H interstitial at Si3N4/polar GaN interfaces, 2.3 Å into the GaN from interface 1, the Ga face, (0001), of GaN against Si3N4, bonded to 1 N at charge +1, bonded to 2 Ga at charge -1
functional: TASK
remark: one site in one model; shallow levels aren't counted
stable charge with the Fermi level at the VBM of GaN: 1 e
stable charge with the Fermi level at the CBM of GaN: -1 e

V_N–H pair near the SiO2/GaN(1-100) heterointerface, 0.5 Å into the GaN from interface 1
functional: TASK
remark: one site in one model; shallow levels aren't counted; the passivant doesn't stay bonded at the defect; includes a wider rearrangement of the stack; its depth differs with its charge
stable charge with the Fermi level at the VBM of GaN: 4 e
stable charge with the Fermi level at the CBM of GaN: -2 e